{"compound": "tetragonal Sc2Rh4ZnGa", "space_group": "P4/mmm, tetragonal", "system": "neutral antisite Zn on the Rh sublattice, 32-atom cell", "method": "r2SCAN", "average outward displacement of the defect's nearest neighbors [Å]": 0.049, "maximum change in position of a host atom [Å]": 0.073}
{"compound": "orthorhombic GaAl5N6", "space_group": "Amm2, orthorhombic", "system": "neutral Al vacancy defect (site 3 of 5), 48-atom cell", "method": "PBEsol", "average outward displacement of the defect's nearest neighbors [Å]": 0.183, "maximum change in position of a host atom [Å]": 0.248}
{"compound": "cubic MgY3C", "space_group": "Pm-3m, cubic", "system": "neutral Mg vacancy defect, 40-atom cell", "method": "r2SCAN", "average outward displacement of the defect's nearest neighbors [Å]": 0.054, "maximum change in position of a host atom [Å]": 0.054}
{"compound": "monoclinic Mo8P5", "space_group": "Pm, monoclinic", "system": "neutral Mo vacancy defect (site 3 of 8), 26-atom cell", "method": "r2SCAN", "average outward displacement of the defect's nearest neighbors [Å]": -0.117, "maximum change in position of a host atom [Å]": 0.355}
{"compound": "tetragonal LaRhPdSbAs", "space_group": "P4/nmm, tetragonal", "system": "neutral Rh vacancy defect, 30-atom cell", "method": "r2SCAN", "average outward displacement of the defect's nearest neighbors [Å]": -0.001, "maximum change in position of a host atom [Å]": 0.111}
{"compound": "tetragonal LaRhNiSnSb", "space_group": "P4/nmm, tetragonal", "system": "neutral antisite Rh on the Sb sublattice, 30-atom cell", "method": "r2SCAN", "average outward displacement of the defect's nearest neighbors [Å]": -0.077, "maximum change in position of a host atom [Å]": 0.190}
{"compound": "Ca3ZnAl3Ge2", "space_group": "P-62m", "system": "neutral Ca vacancy, 27-atom cell", "method": "r2SCAN", "average outward displacement of the defect's nearest neighbors [Å]": -0.056, "maximum change in position of a host atom [Å]": 0.154}
{"compound": "Au3Ag7In2", "space_group": "P3m1", "system": "neutral Au-on-Ag antisite (site 3 of 7), 48-atom cell", "method": "r2SCAN", "average outward displacement of the defect's nearest neighbors [Å]": 0.000, "maximum change in position of a host atom [Å]": 0.013}
{"compound": "monoclinic Ga2Al4AsSb5", "space_group": "C2, monoclinic", "system": "neutral Sb vacancy defect (site 1 of 5), 36-atom cell", "method": "r2SCAN", "average outward displacement of the defect's nearest neighbors [Å]": -0.228, "maximum change in position of a host atom [Å]": 0.676}
{"compound": "monoclinic SnGe7", "space_group": "C2/m, monoclinic", "system": "neutral Ge vacancy defect (site 1 of 5), 32-atom cell", "method": "r2SCAN", "average outward displacement of the defect's nearest neighbors [Å]": -0.324, "maximum change in position of a host atom [Å]": 0.507}
{"compound": "orthorhombic Y3MoC3", "space_group": "Cmcm, orthorhombic", "system": "neutral Y vacancy defect (site 2 of 2), 28-atom cell", "method": "r2SCAN", "average outward displacement of the defect's nearest neighbors [Å]": 0.167, "maximum change in position of a host atom [Å]": 0.275}
{"compound": "trigonal Ag3O", "space_group": "P-31m, trigonal", "system": "neutral O vacancy defect, 24-atom cell", "method": "r2SCAN", "average outward displacement of the defect's nearest neighbors [Å]": -0.155, "maximum change in position of a host atom [Å]": 0.155}
{"compound": "trigonal HfTaNbN3", "space_group": "P3m1, trigonal", "system": "neutral Nb vacancy defect (site 2 of 2), 48-atom cell", "method": "r2SCAN", "average outward displacement of the defect's nearest neighbors [Å]": 0.059, "maximum change in position of a host atom [Å]": 0.095}
{"compound": "Ga3Al5P4As4", "space_group": "R3m", "system": "neutral P vacancy (site 3 of 4), 48-atom cell", "method": "r2SCAN", "average outward displacement of the defect's nearest neighbors [Å]": -0.129, "maximum change in position of a host atom [Å]": 0.564}
{"compound": "trigonal Mg3NiIn3Ge2", "space_group": "P31m, trigonal", "system": "neutral In vacancy defect, 27-atom cell", "method": "r2SCAN", "average outward displacement of the defect's nearest neighbors [Å]": 0.004, "maximum change in position of a host atom [Å]": 0.203}
{"compound": "tetragonal MoGeO4", "space_group": "I41md, tetragonal", "system": "neutral Mo vacancy defect, 24-atom cell", "method": "r2SCAN", "average outward displacement of the defect's nearest neighbors [Å]": 0.104, "maximum change in position of a host atom [Å]": 0.505}